DFT results

amorphous indium gallium oxide with an atomic In:Ga ratio of 3:1, O atom (bonded to 4 In; 2.74 Å from the defect) at interstitial H (charge -1; as a hydroxyl; nearest metals In at 2.6 Å, In at 2.6 Å, In at 3.2 Å, Ga at 3.2 Å and In at 3.3 Å)
functional: r²SCAN
remark: not checked against measurements; a learned potential made the glass; it may ionize in a larger cell; metals trap two of the electrons, and in HSE06 such forms are almost never as stable as charge +1; without the cell's charged background, about 0.2 eV higher per unit of positive charge; with the core hole its sign may differ
initial-state O 1s binding-energy shift (relative to its element's mean in the defect-free film): -0.26 eV
initial-state O 1s binding-energy shift (relative to the same atom without the defect): -0.20 eV

wurtzite ZnO in P63mc, No. 186, nearest-neighbor Sn(Zn)–Mg(Zn) pair, charge +2, atom: Sn with 4 O at 1.97 to 1.99 Å, part of the defect
functional: r²SCAN
Bader charge of Sn (ground state): 2.32 e

wurtzite AlN in P63mc, No. 186, C(N) center, most stable geometry for each charge state
functional: DD-r2SCAN
remark: not checked against measurements
lowest principal value of the elastic dipole (positive if it expands the crystal) (charge 0): 1.0 eV
middle principal value of the elastic dipole (positive if it expands the crystal) (charge 0): 7.8 eV
highest principal value of the elastic dipole (positive if it expands the crystal) (charge 0): 7.8 eV

an extra C atom in amorphous WSi2, in one cell, at the most stable site, with nearby atoms Si 1.87, Si 1.93, Si 1.98, Si 1.99, Si 1.99 Å away, without zero-point energy
functional: r²SCAN
remark: not checked against measurements; a learned potential made the glass
solution energy at the most stable site (per atom, from diamond): 0.65 eV

Cu in Fm-3m, No. 225, He(i) center, competing low-energy geometry, He–Cu coordination number 6, d(He–nearest ideal Cu site) = 1.79 Å
functional: RPBE on rescaled r2SCAN geometries
remark: not checked against measurements
relative energy (above r2SCAN's most stable site, which has He next to 4 Cu; without zero-point energy): 0.01 eV

rock salt Al0.67Sc0.33N with Ca on 4.17% of the cation sites and Si on 4.17% of the cation sites, stress-free, one quasi-random Al28Sc16Si2Ca2N48 cell
functional: r2SCAN+rVV10
effective coordination number of Al: 5.7
mean bond length of Al: 2.068 Å
effective coordination number of Sc: 5.8
mean bond length of Sc: 2.171 Å
effective coordination number of Ca: 5.9
mean bond length of Ca: 2.264 Å

AlP in F-43m, No. 216, interstitial Frank partial, b = 1/3⟨111⟩, line direction ⟨110⟩, stacking fault on (111), lowest-energy core structure found, dislocation dipole array with core separation 19 Å
functional: r²SCAN
remark: not checked against measurements
smallest bond angle (at the P core): 82 degrees
largest bond angle (at the P core): 149 degrees
lowest change in an atom's Voronoi volume from the bulk (at the P core): -15.2 %
highest change in an atom's Voronoi volume from the bulk (at the P core): 15.8 %

amorphous W65P35, melt-quenched
functional: r2SCAN on PBEsol geometries
remark: a learned potential made the glass
density of states at the Fermi level: 0.51 states/(eV atom)

free-standing (001) slab of antipolar orthorhombic (Pbca) ZrO2 with 5 cation layers, indexed with a = 10.1 Å, b = 5.3 Å, c = 5.1 Å, no adsorbates
functional: one-shot HSE06 on r2SCAN+rVV10 orbitals and geometries
remark: this method missed its lab check; the k-mesh can miss a band edge
ionisation energy (from the bulk band edge, mean of both faces): 8.00 eV

bare W(110), surface W atom (bonded to 10 W, and to Cl of the adsorbate; level with the adsorbate-free surface's top heavy atom; one of 3 alike) beside reacted SiMe3Cl (split into C3H9Si (on W) and Cl (on W)), coverage 0.88 per nm²
functional: r2SCAN+rVV10
remark: other products may be lower
shortest bond length W-W: 2.68 Å
longest bond length W-W: 3.19 Å
bond length W-Cl (to the adsorbate): 2.58 Å

α-cristobalite SiO2(101) with 4.9 NH2 per nm², band of the antisymmetric Si-C stretch of CH3 bonded to Si (mixed with the rock of CH3 bonded to Si; symmetric Si-N stretch of NH bonded to two Si; the higher in wavenumber of 2 such; one mode per cell) at the reacting site after the step N-H* + SiMe3(NMe2) → N-SiMe3* + HNMe2, 1.6 nm² cell
functional: r2SCAN+rVV10
remark: one of several forms of this termination; the product may have lower forms
mean length of the stretching bonds: 1.869 Å
Cartesian force constant between the bond's two atoms (along the bond): 14.8 eV/Å²
share of the named motion in the band: 27 %

zinc-blende InP in F-43m, Au on In's site, net spin 1 μB at charge -1 and 0 μB at charge -2
functional: HSE
remark: such energies were too low in their lab check
vertical emission energy if radiative (electron capture at charge -1): 0.37 eV
vertical photoionization energy (electron release from charge -2): 0.65 eV
vertical emission energy if radiative (hole capture at charge -2): 0.70 eV
vertical photoionization energy (hole release from charge -1): 0.98 eV

wurtzite Zn0.67Mg0.33O with yttrium substituted on 4.17% of cation sites and a compensating cation-vacancy concentration of 2.08% of cation sites, zero pressure, one Zn29Mg16Y2O48 SQS, single-domain state
functional: HSE
remark: not checked against measurements
piezoelectric constant e33: 1.54 C/m²
piezoelectric constant e31: -0.50 C/m²
piezoelectric constant e15: -0.36 C/m²
piezoelectric constant e31,f of a clamped film: -1.37 C/m²

SnAl5Ba5 in P-6m2, No. 187, relaxed using the r2SCAN functional
functional: LAK + Boltzmann transport with a constant mean free path
remark: the same calculation in r2SCAN missed its lab check
ordinary weak-field Hall coefficient at 295 K (negative if electron-like) (field along a): 13.8 ×10⁻¹⁰ m³/C
ordinary weak-field Hall coefficient at 295 K (negative if electron-like) (field along c): -5.20 ×10⁻¹⁰ m³/C
ordinary weak-field Hall coefficient at 295 K (negative if electron-like) (averaged over directions): 7.44 ×10⁻¹⁰ m³/C

monoclinic (P21/c) Hf0.5Zr0.5O2 with Gd on 3.12% and Ga on 3.12% of cation sites and compensating vacancies on 1.56% of O sites, fully relaxed, single Hf15Zr15GdGaO63 SQS
functional: HSE06 on r2SCAN+rVV10 geometries
remark: not checked against measurements; 4f levels left out
theoretical band gap (counting any defect levels): 5.26 eV

m-HfO2, Co(i) center, defect charge +2, electron spin 1/2, point symmetry close to Ci
functional: PBEsol on HSE06 geometries
net spin on all the Co atoms: 0.95 electrons
net spin on all the Hf atoms: -0.01 electrons
net spin on all the O atoms: 0.06 electrons